Simulation summary

Vanadium (V, which isn't a vacancy) on Mg's site in MgO (Fm-3m) (net spin 2 μB at charge +1 and 3 μB at charge 0) was studied in hybrid DFT (HSE06) (remark: such values missed their lab check), where its luminescence band width at 0 K for capture of an electron by the defect with charge +1 equals 0.77 eV and its emission linewidth at 0 K for hole capture by the 0 charge state equals 0.75 eV.
Within DD-r2SCAN, antisite P on the In sublattice in ZB InP (net spin 0 μB at charge +2 and 1 μB at charge +1) (remark: such values missed their lab check) is found to have a luminescence band width at 0 K for capture of an electron by the defect with charge +2 of 0.13 eV and an emission linewidth at 0 K for hole capture by the +1 charge state of 0.22 eV.